DFT results

RhAl (Pm-3m), Br trapped at a vacancy of Al
functional: r2SCAN+rVV10 on rescaled r2SCAN geometries
remark: not checked against measurements; the small cell strains the interstitial, raising its energy
log₁₀ cv for 50% Br trapping at 100 °C (cv in vacancies per host atom): -80.3
log₁₀ cv for 50% Br trapping at 400 °C (cv in vacancies per host atom): -44.5
log₁₀ cv for 50% Br trapping at 800 °C (cv in vacancies per host atom): -27.9

TiSi (Pnma), Br trapped at a vacancy of Si
functional: DFT-r2SCAN
remark: not checked against measurements; the lowest interstitial has a host atom off its site, which may take a high barrier to reach; in the undisturbed crystal it would dissolve less, bind to vacancies more strongly and perhaps move faster; the small cell strains the interstitial, raising its energy
log₁₀ cv for 50% Br trapping at 100 °C (cv in vacancies per host atom): -87.1
log₁₀ cv for 50% Br trapping at 400 °C (cv in vacancies per host atom): -48.2
log₁₀ cv for 50% Br trapping at 800 °C (cv in vacancies per host atom): -30.2